clean TiN(100), H2 adsorbed on a full inhibitor layer of CF3COOH (bound by CF3COOH → C2O2F3* + ½ H2; 5.6 per nm²), slab cell with a surface area of 1.78 nm² by r2SCAN+rVV10 (remark: this method missed its lab check on layers' densities and losses) → adsorption energy for molecular (undissociated) adsorption, negative if favorable -0.03 eV
amorphous HfO<sub>2</sub> film surface with an areal OH density of 6.7/nm², tetrakis(dimethylamido)hafnium adsorbed on a full inhibitor layer of butanoic acid (bound by nPrCOOH + OH* → C4H7O2* + H2O; 5.0 per nm²), slab cell with a surface area of 1.19 nm² by HSE06-D3(BJ)//r2SCAN+rVV10 (remark: not checked against measurements; one patch of a glass that a learned potential made) → adsorption energy for molecular (undissociated) adsorption, negative if favorable -0.72 eV